Simulation summary

According to r²SCAN+rVV10, Rb2RhSe2 (space group Immm) has a hole effective mass along [100] of 0.99 m_e, an effective mass of holes in the b direction of 12 m_e and a c-axis hole mass m_h,c of 33 m_e.

At the r²SCAN+U+rVV10 level, TlNpVBr6 (space group P-31c) shows a basal-plane hole effective mass of 47 m_e.

According to DFT-r2SCAN, Ca2Mg2CuP3 (space group P6_3/mmc) has a basal-plane hole effective mass of 0.27 m_e and a c-axis hole mass m_h,c of 14 m_e.

According to r²SCAN+rVV10, W(BO3)2 (space group C2/m) has an effective mass of holes in the b direction of 1.2 m_e, an effective hole mass along a direction 5° from the a axis of 1.5 m_e and an effective hole mass along a direction tilted 5° from the normal to the a–b plane of 15 m_e.

At the r²SCAN+U level, LaFeTeO6 (space group P-31c) shows a basal-plane hole effective mass of 6.6 m_e and a c-axis hole mass m_h,c of 7.6 m_e.

According to r²SCAN+U, LiMn2P3O10 (space group P2_1/m) has an effective hole mass along a direction tilted 20° from the normal to the a–b plane of 25 m_e.

At the r²SCAN+rVV10 level, RbCaInCl6 (space group P-31c) shows a basal-plane hole effective mass of 25 m_e and a c-axis hole mass m_h,c of 18 m_e.

At the r²SCAN+rVV10 level, Cs2RbTlI4 (space group P2/m) shows a hole effective mass along [100] of 2.4 m_e, an effective mass of holes in the b direction of 2.8 m_e and an out-of-plane hole effective mass (⊥ ab) of 4.5 m_e.